Computed values

bare zinc-blende ZnS(110), Cl atom (bonded to Mo; one of 2 alike) of intact adsorbed MoO2Cl2, areal coverage of 0.82 per square nanometer by r2SCAN ΔSCF on r2SCAN+rVV10 geometries (remark: not checked against measurements) => Cl 2p3/2 binding-energy shift excluding final-state relaxation, relative to Cl bound to Mo in gaseous MoO2Cl2 -0.50 eV
adsorbate-free (111) surface of CoSi2 with Si/Co/Si as its top three atomic layers, Cl atom (bonded to W; Cl-W 2.36 Å) of intact adsorbed WCl5, areal coverage of 0.91 per square nanometer by r2SCAN ΔSCF on r2SCAN+rVV10 geometries (remark: not checked against measurements; may be in another magnetic state; at best metastable, as a reacted form is lower) => Cl 2p3/2 BE shift, initial-state part (adsorbate-free surface WF added, reference: Cl bonded to H in gas-phase HCl) -0.69 eV
AlN(0001) surface with 3/4 of the topmost Al atoms terminated by OH and the remaining 1/4 by H2O, Cl atom (bonded to Mo; one of 2 alike) of intact adsorbed MoO2Cl2, areal coverage of 1.00 per square nanometer by r2SCAN ΔSCF on r2SCAN+rVV10 geometries (remark: not checked against measurements; the slab has an unscreened polarization field; the surface is metastable, as it has a lower form) => Cl 2p3/2 binding-energy shift excluding final-state relaxation, relative to Cl bound to Mo in gaseous MoO2Cl2 -1.48 eV